1. 4H-silicon carbide, vanadium-for-Si substitution neighboring a C-on-Si antisite defect, 4H polytype, charge 0, spin 1/2, on the quasi-cubic site of Si and the quasi-cubic site of Si, about C1 symmetry, nucleus: Si with 4 C at 1.86 to 1.89 Å, 3.13 Å from the atom with the most spin: DD-PBE0 on HSE06 geometries (remark: rough, as it's sensitive to the k-mesh; the isotropic part lacks core polarization) isotropic ²⁹Si hyperfine coupling a -22.5 MHz, axial ²⁹Si hyperfine coupling b (A∥ = a + 2b) -1.07 MHz
2. diamond cubic Si (Fd-3m), Au on Si's site next to interstitial vanadium (V, which isn't a vacancy), charge 0, spin 1, about C3v symmetry, nucleus: Si with 3 Si at 2.34 to 2.41 Å, 1 Au at 2.44 Å and 1 V at 2.74 Å, 2.74 Å from the atom with the most spin, mean of 3 alike: PBEsol on HSE06 geometries (remark: the isotropic part lacks core polarization) isotropic ²⁹Si hyperfine coupling a 11.5 MHz, axial ²⁹Si hyperfine coupling b (A∥ = a + 2b) 2.11 MHz